Simulation summary

Formula & System & Theory & Remark & Quadrupole coupling C_Q of ¹⁷O [MHz] \\
\hline
amorphous InGaZnO4 & O atom (bonded to 2 In and 1 Zn at 1.89 to 2.19 Å), defect-free, quenched sample 6 & LAK on r2SCAN geometries & such values missed their lab check; a learned potential made the glass & 5.37 \\